Simulation summary

gas-phase ion-pair formation e⁻ + BHMeCl → BMeCl⁺ + H⁻ + e⁻ / CCSD(T)//ωB97X-D3(BJ) (remark: not checked against measurements) / 0 K thermochemical threshold energy 10.40 eV
tetragonal (P42/nmc) ZrO2 co-doped with 3.12 at.% Sc and 3.12 at.% Nb (cation basis), cell and ions relaxed to zero stress, single Zr30ScNbO64 SQS cell / LDA (remark: the same calculation in r2SCAN+rVV10 missed its lab check) / average clamped static dielectric constant 41.4 / lowest principal clamped static permittivity ε^S 20.7 / intermediate principal component of the static permittivity tensor (clamped) 51.6 / ε_max^S (static, largest principal value) 51.9
CaAl4 (space group I4/mmm), relaxed using the r2SCAN functional / PBEsol + Boltzmann transport with a constant mean free path (remark: not checked against measurements) / transverse orbital magnetoresistance ratio averaged over three axes for field times mean free path of 100 T nm 4.1 % / transverse orbital magnetoresistance ratio averaged over three axes for field times mean free path of 1000 T nm 90 % / relative resistivity change from orbital motion in a longitudinal magnetic field, averaged over three axes at Bℓ = 100 T nm 2.3 % / relative resistivity change from orbital motion in a longitudinal magnetic field, averaged over three axes at Bℓ = 1000 T nm 30 %
TaN (space group P-6m2), Ru on Ta's site, rich limits set by the pure elements or spontaneous vacancies, ignoring other compounds / optB86b-vdW on r2SCAN geometries (remark: not checked against measurements) / heat of solution of bulk ruthenium at the Ta-rich limit 3.81 eV / heat of solution of bulk ruthenium at the N-rich limit 1.14 eV